Calculated properties

We ran r2SCAN+U, quasi-harmonic to first order on NiVF6 (R-3) and found that its orientation-averaged CLTE at 300 K calculated with r²SCAN+U is 22.1 ppm/K, its r2SCAN+U Grüneisen parameter γ at 300 K is 0.58, its product of volumetric thermal expansion coefficient and isothermal bulk modulus at 300 K (r2SCAN+U) is 1.62 MPa/K, its thermal expansion coefficient along the a axis at 300 K (r2SCAN+U) is 39.0 ppm/K, its axial thermal expansivity α_b (r²SCAN+U, T = 300 K) is 32.3 ppm/K and its linear thermal expansion coefficient α_c at 300 K calculated with r²SCAN+U is 12.7 ppm/K.
When Sr10Fe10O29 (Pmmm) is calculated with r2SCAN+U, quasi-harmonic to first order, the orientation-averaged CLTE at 300 K calculated with r²SCAN+U is 13.6 ppm/K, the mean linear thermal expansion coefficient from 300 to 1000 K calculated with r2SCAN+U is 15.3 ppm/K, the r2SCAN+U Grüneisen parameter γ at 300 K is 2.01, the product of volumetric thermal expansion coefficient and isothermal bulk modulus at 300 K (r2SCAN+U) is 5.96 MPa/K, the thermal expansion coefficient along the a axis at 300 K (r2SCAN+U) is 13.7 ppm/K and the axial thermal expansivity α_b (r²SCAN+U, T = 300 K) is 14.7 ppm/K.